First-principles data

Formula	Symmetry	Functional	Electron mean free path λ (300 K) [nm]
VRu3Ir2	P-62m, no. 189	phonons alone in PBEsol, at 300 K	8.2